Simulation summary

| Compound | Case | Functional | Remark | ΔE$_{B}$(Ga 1s, initial state) with respect to the pristine-film Ga average [eV] | Defect-induced initial-state shift in the Ga 1s binding energy of the same atom [eV] |
|---|---|---|---|---|---|
| amorphous InGaZnO$_{4}$ with a low mass density of 4.75 g cm⁻³ | Ga atom (bonded to 4 O; 3.53 Å from the defect) at an O vacancy (charge 0; the missing O was bonded to 2 In, 1 Ga and 1 Zn; nearest metals Ga at 2.0 Å, Zn at 2.5 Å, In at 2.6 Å, In at 2.9 Å and Zn at 3.3 Å) | r²SCAN | not checked against measurements; a learned potential made the glass; with the core hole its sign may differ | 0.44 | 0.20 |